First-principles data

With r2SCAN meta-GGA, we obtain for Na3NbO4 (space group C2/m) (remark: without LO-TO splitting) a top optical phonon of 774 cm⁻¹.
With r2SCAN+rVV10, we obtain for K2ZrS2F2 (space group C2/m) a density of 3.05 g/cm³, an energy above competing phases of -40 meV/atom and a cohesive energy of 4.89 eV/atom.
With PBEsol, Reuss's bound at 300 K, we obtain for CsCl-type HoHg a Reuss bulk modulus at 300 K by PBEsol of 73 GPa.
Calculations on Rb6HgS4 (space group P63mc) with r2SCAN+rVV10, at 0 K, by one route yield a spontaneous polarisation of 2.0 μC/cm².
With PET-MAD, anharmonic (SCPH), static frequency at 300 K, on a structure that the potential relaxed and DFT didn't, we obtain for CuScSe2 (space group P3m1) (temperature: 300) a static frequency of the lowest optical mode at Γ at 300 K by SCPH in a learned potential of 80 cm⁻¹.
Calculations on Ba2Tl3Ga (space group Cm) with r2SCAN meta-GGA yield a volume of 32.2 Å³ per atom.
With r2SCAN, from the optical spectrum, we obtain for Ba7NiAl6Si7 (space group P-6m2) a plasma energy of the free electrons of 2.87 eV.
Calculations on KThNbO5 (space group P4/nmm) with r2SCAN meta-GGA yield a density of 5.24 g/cm³, an energy above competing phases of 124 meV/atom and a cohesive energy of 6.61 eV/atom.
With r2SCAN meta-GGA, we obtain for KLu2Zn3Ge3 (space group P-6m2) an energy of formation of -0.48 eV per atom.
With r2SCAN+rVV10, we obtain for PdGa2Cl6 (space group Fm-3m) a mean electron mass of 0.57 electron masses.
With HSE06 hybrid DFT, we obtain for kyawthuite (BiSbO4) a computed band gap of 4.30 eV.
Calculations on BiGeSbO6 (space group P312) with HSE06 hybrid DFT yield a net moment of 0.00 μB per atom.
Calculations on LaCd2I7 (space group C2/m) with r2SCAN meta-GGA yield a mean electron mass of 1.11 electron masses.
With r2SCAN, averaged at 300 K, we obtain for CaCN2 (space group R-3m) a mean hole mass of 1.066 mₑ.
Calculations on Sr2GaGeN (space group P2_1/m) with a calculation of effective masses (r2SCAN on HSE06's structure, without spin-orbit coupling) yield a hole mass in the lightest direction of 0.08 mₑ, a hole mass in the heaviest direction of 2.66 mₑ, a holes' distance to the next band at their edge of 0.66 eV, an electrons' least distance to the next band, among the states near their edge of 0.00 eV, a holes' least distance to the next band, among the states near their edge of 0.51 eV and a mean mass of the heavier carrier in r2SCAN of 0.56 mₑ.
With HSE06 hybrid DFT, we obtain for half-Heusler LiCdSb (remark: without LO-TO splitting) a top optical phonon of 191 cm⁻¹.
With Boltzmann equation in PET-MAD (on a structure that the potential relaxed and DFT didn't), we obtain for RhSbTe (space group P213) (temperature: 300, grain: 50) a free path beyond which half of the heat is carried at 300 K by the Boltzmann equation in a learned potential of 91.7 nm and a mean lattice thermal conductivity in grains of 50 nm at 300 K by the Boltzmann equation in a learned potential of 6.7 W/(m K).
Calculations on Nb2Te (space group P4/nmm) with r2SCAN meta-GGA yield a density of 7.80 g/cm³, an energy above competing phases of 6 meV/atom, a cohesive energy of 5.38 eV/atom and a states at Fermi level of 0.77 per eV per atom.
In experiments on CuI (sphalerite, F-43m), the band gap is 2.95 eV (298 K, direct). With an optimally tuned hybrid with spin-orbit coupling, we obtain for CuI (space group Cmcm) a computed band gap of 3.44 eV.
With HSE06 hybrid DFT, we obtain for Na3LuTiO5 (space group C2) an electronic permittivity of 3.42, a lowest optical vibration at Γ of 80 cm⁻¹ and a highest vibration at Γ, with the longitudinal shift of 678 cm⁻¹.
Calculations on Cs3BaSbTe (space group P3m1) with r2SCAN meta-GGA yield a net moment of 0.00 μB per atom.
With r2SCAN+rVV10, we obtain for TlCuZnS2 (space group I-4m2) a lowest optical vibration of 35 cm⁻¹, a highest vibration at Γ, with the longitudinal shift of 295 cm⁻¹ and a frequency of Cu in step with its own copies of 103 cm⁻¹.
Calculations on Ti2(CN2)N2 (space group P-3m1) with r2SCAN+rVV10 yield a static permittivity of 26.9.
With HSE06 hybrid DFT, we obtain for NaIn3Se3 (space group Pnnm) a computed least direct gap of 1.35 eV.
With linear response in PBEsol, we obtain for In3SbTe2 (space group Immm) an electron-phonon coupling λ of 0.40.
Calculations on AgIr2S4 (space group P2/m) with r2SCAN meta-GGA yield a volume of 22.1 Å³ per atom.
With r2SCAN meta-GGA, we obtain for Li6ScAl2 (space group P-3m1) an energy of formation of -0.11 eV per atom.
With r2SCAN meta-GGA, we obtain for Ba2TaO4 (space group I4/mmm) a density of 7.70 g/cm³, a cohesive energy of 6.39 eV/atom and a states at Fermi level of 0.29 per eV per atom.
Calculations on Na2AlSi (space group P4/nmm) (compare: mixture) with DFT (PBEsol) yield a volume in PBEsol of 24.51 Å³ per atom and a formation energy in PBEsol of -0.048 eV per atom.
With r2SCAN meta-GGA, we obtain for FeZrSe (space group F-43m) a volume of 16.3 Å³ per atom.
Calculations on Ta3WH4 (space group P2/m) with r2SCAN meta-GGA yield an energy of formation of -0.06 eV per atom.
Calculations on LiSc2TcAg2 (space group P4/mmm) with r2SCAN meta-GGA yield a resistivity at 300 K of 15.3 μΩ cm.